First-principles data

Within r2SCAN+D4, BaSrZnO2Br2 (Cm) (remark: doubtful) is found to have a mh* (harmonic average over directions) of 2.271 m0.

SnSiGe2 (R3m) (-1.5% biaxial strain in the (0001) plane) was studied in GFN1-xTB (tight binding), where its ΔE vs. the undeformed cell equals 4.507 meV atom⁻¹ and its average in-plane stress (tensile positive) equals -1.870 GPa.

Br4F4Pb3Sn (Cm, #8) (-0.8% uniaxial strain along [010]) was studied in rVV10, where its largest Sn–ligand distance in the first coordination shell equals 2.329 Å and its mean lateral strain ε_lat equals 0.251 %.

MnPd2Pb (Fm-3m) (+2.4% biaxial strain in the (001) plane) was studied in r2SCAN+SOC, where its density of states within about 0.2 eV of the Fermi energy equals 0.462 states/eV per atom, its highest spin moment of any atom equals 4.238 Bohr magnetons and its magnitude of the largest atomic orbital magnetic moment equals 0.007 Bohr magnetons.